Within r²SCAN, a neutral Mg vacancy (site 2 of 4) in Mg4CdZn3O8 (Pm) (32-atom cell) is found to have a net spin moment of the cell of 1.999 μB and a largest spin moment on one atom of 0.428 μB.
A neutral Te vacancy (site 2 of 2) in BaSrTe2 (R3m) (28-atom cell) was studied in r²SCAN (remark: doubtful: the moment doesn't fit the electron count, so bands are partly filled on this k-mesh), where its net spin moment of the cell equals 0.750 μB and its largest spin moment on one atom equals 0.020 μB.
Neutral Vac_V in Ca2VO3 (Immm, no. 71) (36-atom host supercell) was studied in r²SCAN, where its net spin moment of the cell equals 1 μB and its largest spin moment on one atom equals 2.344 μB.
Te_Br (3-fold site) in Rb2PoBr6 (I4/m, no. 87) (1 of 24 replaced) was studied in r2SCAN+D3(BJ)-ATM, where its net spin moment of the cell equals 1 μB and its largest spin moment on one atom equals 0.584 μB.
Within r²SCAN, Ga_Ti (site 2 of 2) in n = 3 Ruddlesden–Popper Sr4Ti3O10 (16.7% Ga substitution) (remark: doubtful: the moment doesn't fit the electron count, so bands are partly filled on this k-mesh) is found to have a net spin moment of the cell of 0.875 μB and a largest spin moment on one atom of 0.103 μB.
S_O (next to 2 Fe) in Ba3ZrFe2O9 (P-3m1, no. 164) (3.7% S substitution) was studied in PBEsol (remark: doubtful: the moment doesn't fit the electron count, so bands are partly filled on this k-mesh), where its net spin moment of the cell equals 22.65 μB and its largest spin moment on one atom equals 2.974 μB.
Neutral V_Cr (site 3 of 3) in CrHfCN (P3m1, no. 156) (48-atom host supercell) was studied in N12-SX, where its net spin moment of the cell equals 28 μB and its largest spin moment on one atom equals 2.675 μB.
Within PBEsol, neutral V_Cd in ordered Mg0.25Cd0.25Zn0.5O (R3m, no. 160) (32-atom host supercell) (remark: doubtful: the moment doesn't fit the electron count, so bands are partly filled on this k-mesh) is found to have a net spin moment of the cell of 1.748 μB and a largest spin moment on one atom of 0.341 μB.
Within PBEsol, Ru_V in α-divanadium pentoxide (1 of 8 replaced) is found to have a net spin moment of the cell of 1 μB and a largest spin moment on one atom of 0.366 μB.
Neutral V_Bi (site 2 of 2) in ZnBi2MnO6 (R3, no. 146) (30-atom host supercell) was studied in PBEsol, where its net spin moment of the cell equals 6 μB and its largest spin moment on one atom equals 2.191 μB.
Within TPSSh, neutral N_i in ordered In0.6Ga0.4N (R3m, no. 160) (30-atom host supercell) (remark: doubtful: the moment doesn't fit the electron count, so bands are partly filled on this k-mesh) is found to have a net spin moment of the cell of 1.5 μB and a largest spin moment on one atom of 0.488 μB.
Cr_Re (next to 3 Re, 1 S, 3 Se and 2 Te) in ordered ReS0.5SeTe0.5 (P-1, no. 2) (1 of 12 replaced) was studied in LDA, where its net spin moment of the cell equals 0.996 μB and its largest spin moment on one atom equals 0.982 μB.
Within rev-vdW-DF2, Bi_Ba in cubic barium zirconium oxide (1 of 8 replaced) (remark: doubtful) is found to have a net spin moment of the cell of 0.179 μB and a largest spin moment on one atom of 0.039 μB.
Ga_Zn in BaZnSe2 (P42/m, no. 84) (1 of 8 replaced) was studied in r2SCAN+rVV10, where its net spin moment of the cell equals 1 μB and its largest spin moment on one atom equals 0.221 μB.
Within r²SCAN, Cu_Sn in ordered Pb3SnS3.5Se0.5 (Pmmm, no. 47) (1 of 4 replaced) (remark: doubtful: the moment doesn't fit the electron count, so bands are partly filled on this k-mesh) is found to have a net spin moment of the cell of 0.556 μB and a largest spin moment on one atom of 0.213 μB.
Within PBEsol, Ni substituting for Bi in Bi4Si3O12 (I-43d) (1 in 8) is found to have a net spin moment of the cell of 3 μB and a largest spin moment on one atom of 1.742 μB.
Within r²SCAN, Br_O (4-fold site) in α-trizinc divanadate (1 of 16 replaced) is found to have a net spin moment of the cell of 1 μB and a largest spin moment on one atom of 0.758 μB.
Ni_Zn in wurtzite zinc monosulfide (P63mc, no. 186) (1 of 18 replaced) was studied in DD-RSH-CAM, where its net spin moment of the cell equals 2 μB and its largest spin moment on one atom equals 1.772 μB.
Within PBEsol, Nb substituting for Ti in Mg2TiO4 (Pbam) (1 in 4) (remark: doubtful) is found to have a net spin moment of the cell of 0.000 μB and a largest spin moment on one atom of 0.094 μB.
Within rMS-RPBEl, N_O (next to 2 Al and 2 Ga) in CuGa3Al2O8 (Imm2, no. 44) (1 of 16 replaced) is found to have a net spin moment of the cell of 1 μB and a largest spin moment on one atom of 0.407 μB.
Lu_Zr (site 2 of 2) in CaZrGeO5 (P-1, no. 2) (1 of 4 replaced) was studied in MS0, where its net spin moment of the cell equals 1 μB and its largest spin moment on one atom equals 0.275 μB.
Ta substituting for Cd in stannite Cu2CdSiTe4 (I-42m) (20% Ta) was studied in HSE06, where its net spin moment of the cell equals 1 μB and its largest spin moment on one atom equals 0.911 μB.
O_N (site 5 of 6) in BaWN3 (P1, no. 1) (1 of 18 replaced) was studied in AM05, where its net spin moment of the cell equals 1 μB and its largest spin moment on one atom equals 0.386 μB.
Within PBEsol, Se_Al in Rh2O3(II)-type aluminum(III) oxide (1 of 16 replaced) is found to have a net spin moment of the cell of 1 μB and a largest spin moment on one atom of 0.315 μB.